First-principles data

Compound; Symmetry; Functional; Result
C6H10N20O6; P-1; r2SCAN+rVV10; "electrons per atom (filled shells, N 2p) 3.2; band centre from the valence band top (filled shells, N 2p) -5.56 eV"
C12H9AgN4O3; P-1; r2SCAN+rVV10; "electrons per atom (filled shells, Ag 4d) 9.8; band centre from the valence band top (filled shells, Ag 4d) -2.00 eV; electrons per atom (filled shells, C 2p) 2.7; band centre from the valence band top (filled shells, C 2p) -5.54 eV; electrons per atom (filled shells, O 2p) 4.5; band centre from the valence band top (filled shells, O 2p) -3.92 eV"
LaNi2Pt3; P6/mmm; DFT-r2SCAN; "electrons per atom (filled shells, La 5d) 2.1; band centre from the Fermi level (filled shells, La 5d) -3.27 eV; electrons per atom (filled shells, La 4f) 0.2; band centre from the Fermi level (filled shells, La 4f) -2.08 eV; electrons per atom (filled shells, Ni 3d) 8.8; band centre from the Fermi level (filled shells, Ni 3d) -1.64 eV"
Zn5Al; C2/m; DFT-r2SCAN; "electrons per atom (filled shells, Zn 3d) 10; band centre from the Fermi level (filled shells, Zn 3d) -7.91 eV; electrons per atom (filled shells, Al 3p) 3.1; band centre from the Fermi level (filled shells, Al 3p) -4.50 eV"
Tl3Ac2ScSe6; C2/m; r2SCAN+rVV10; "electrons per atom (filled shells, Tl 6s) 1.9; band centre from the valence band top (filled shells, Tl 6s) -4.72 eV; electrons per atom (filled shells, Tl 6p) 0.9; electrons per atom (filled shells, Sc 3d) 1.6; electrons per atom (filled shells, Ac 6d) 1.8; electrons per atom (filled shells, Ac 5f) 0.4"
Ac2BiH3; C2/m; DFT-r2SCAN; "electrons per atom (filled shells, Ac 6d) 1.9; electrons per atom (filled shells, Ac 5f) 0.4; band centre from the valence band top (filled shells, Ac 5f) -2.39 eV; electrons per atom (filled shells, Bi 6s) 1.5; band centre from the valence band top (filled shells, Bi 6s) -9.83 eV; electrons per atom (filled shells, Bi 6p) 3.7"
Ce5Nb2O12; C2/m; r2SCAN+U; "electrons per atom (filled shells, Ce 5d) 1.1; band centre from the valence band top (filled shells, Ce 5d) -4.90 eV; electrons per atom (filled shells, Ce 4f) 1.2; band centre from the valence band top (filled shells, Ce 4f) -0.50 eV; electrons per atom (filled shells, Nb 4d) 2.7; band centre from the valence band top (filled shells, Nb 4d) -5.82 eV"
K2SiTe5; I4/mcm; r2SCAN+rVV10; "electrons per atom (filled shells, K 3p) 6.0; band centre from the valence band top (filled shells, K 3p) -14.33 eV; electrons per atom (filled shells, Si 3p) 2.5; electrons per atom (filled shells, Te 5s) 1.8; band centre from the valence band top (filled shells, Te 5s) -10.88 eV; electrons per atom (filled shells, Te 5p) 4.4"
ScIn(PO4)2; I-4m2; DFT-r2SCAN; "electrons per atom (filled shells, Sc 3d) 1.1; band centre from the valence band top (filled shells, Sc 3d) -3.16 eV; electrons per atom (filled shells, In 5s) 0.5; band centre from the valence band top (filled shells, In 5s) -6.26 eV; electrons per atom (filled shells, In 5p) 0.7; band centre from the valence band top (filled shells, In 5p) -4.74 eV"
GdHSe; P-6m2; DFT-r2SCAN; "electrons per atom (filled shells, Gd 5d) 2.0; electrons per atom (filled shells, Gd 4f) 7.1; band centre from the valence band top (filled shells, Gd 4f) -4.38 eV; electrons per atom (filled shells, H 1s) 1.2; band centre from the valence band top (filled shells, H 1s) -2.96 eV; electrons per atom (filled shells, Se 4p) 4.6"
Sc9Sn3N2; P-3m1; DFT-r2SCAN; "electrons per atom (filled shells, Sc 3d) 1.8; band centre from the Fermi level (filled shells, Sc 3d) -2.07 eV; electrons per atom (filled shells, Sn 5s) 1.4; band centre from the Fermi level (filled shells, Sn 5s) -8.32 eV; electrons per atom (filled shells, Sn 5p) 3.4; band centre from the Fermi level (filled shells, Sn 5p) -2.92 eV"
Ba2Mg3; Fdd2; DFT-r2SCAN; "electrons per atom (filled shells, Ba 5p) 6.0; band centre from the Fermi level (filled shells, Ba 5p) -14.44 eV"
La2Rh4Zn3; Cmce; DFT-r2SCAN; "electrons per atom (filled shells, Zn 3d) 10; band centre from the Fermi level (filled shells, Zn 3d) -7.01 eV"
NaRe2O2Cl6; Immm; r2SCAN+rVV10; "electrons per atom (filled shells, Re 5d) 4.8; band centre from the Fermi level (filled shells, Re 5d) -4.61 eV; electrons per atom (filled shells, O 2p) 4.7; band centre from the Fermi level (filled shells, O 2p) -5.84 eV; electrons per atom (filled shells, Cl 3p) 5.3; band centre from the Fermi level (filled shells, Cl 3p) -3.97 eV"
Cr2NiPd9; P4/mmm; DFT-r2SCAN; "electrons per atom (filled shells, Cr 3d) 4.8; band centre from the Fermi level (filled shells, Cr 3d) -1.85 eV; electrons per atom (filled shells, Ni 3d) 8.7; band centre from the Fermi level (filled shells, Ni 3d) -1.89 eV; electrons per atom (filled shells, Pd 4d) 9.3; band centre from the Fermi level (filled shells, Pd 4d) -2.83 eV"
YNiIn; P-62m; DFT-r2SCAN; "electrons per atom (filled shells, Y 4d) 2.2; band centre from the Fermi level (filled shells, Y 4d) -2.05 eV; electrons per atom (filled shells, Ni 3d) 8.9; band centre from the Fermi level (filled shells, Ni 3d) -1.59 eV; electrons per atom (filled shells, In 5s) 1.1; band centre from the Fermi level (filled shells, In 5s) -5.89 eV"
C7H18N2; Cmc2_1; r2SCAN+rVV10; "electrons per atom (filled shells, C 2p) 3.0; band centre from the valence band top (filled shells, C 2p) -4.81 eV; electrons per atom (filled shells, H 1s) 0.7; band centre from the valence band top (filled shells, H 1s) -5.25 eV; electrons per atom (filled shells, N 2p) 4.2; band centre from the valence band top (filled shells, N 2p) -4.04 eV"
Sr2NiF8; C2/m; r2SCAN+U; "electrons per atom (filled shells, Ni 3d) 7.7; band centre from the valence band top (filled shells, Ni 3d) -4.38 eV; electrons per atom (filled shells, F 2p) 5.6; band centre from the valence band top (filled shells, F 2p) -1.84 eV"
La2YGaO; P4/mmm; DFT-r2SCAN; "electrons per atom (filled shells, La 5d) 2.1; band centre from the Fermi level (filled shells, La 5d) -1.94 eV; electrons per atom (filled shells, La 4f) 0.2; band centre from the Fermi level (filled shells, La 4f) -2.32 eV; electrons per atom (filled shells, Y 4d) 1.8; band centre from the Fermi level (filled shells, Y 4d) -1.94 eV"
TlLa2AgS4; Cmcm; r2SCAN+rVV10; "electrons per atom (filled shells, La 4f) 0.2; band centre from the valence band top (filled shells, La 4f) -1.55 eV; electrons per atom (filled shells, S 3p) 4.7; band centre from the valence band top (filled shells, S 3p) -2.20 eV"
Ag6In3Al; P2_1/m; DFT-r2SCAN; "electrons per atom (filled shells, Al 3p) 2.5; band centre from the Fermi level (filled shells, Al 3p) -3.68 eV"
LaPt2O4; I41/a; DFT-r2SCAN; "electrons per atom (filled shells, O 2p) 4.8; band centre from the Fermi level (filled shells, O 2p) -4.15 eV"
YScIn2; Pmmm; DFT-r2SCAN; "electrons per atom (filled shells, Y 4d) 2.2; band centre from the Fermi level (filled shells, Y 4d) -1.88 eV; electrons per atom (filled shells, Sc 3d) 1.8; band centre from the Fermi level (filled shells, Sc 3d) -1.48 eV; electrons per atom (filled shells, In 5s) 1.1; band centre from the Fermi level (filled shells, In 5s) -5.90 eV"
Cs2Th(SH)2S2; P-1; r2SCAN+rVV10; "electrons per atom (filled shells, Cs 5p) 6.0; band centre from the valence band top (filled shells, Cs 5p) -7.53 eV; electrons per atom (filled shells, Th 6d) 2.2; electrons per atom (filled shells, Th 5f) 0.6; band centre from the valence band top (filled shells, Th 5f) -0.73 eV; electrons per atom (filled shells, H 1s) 0.5"